Simulation summary

Calculations on Ta2CuTe4 in C2/m with r²SCAN yield a bulk modulus of 68 GPa.
With r²SCAN, we obtain for the (101) facet of melilite-type MnSr2Si2O7 an ionization potential of 3.9 eV.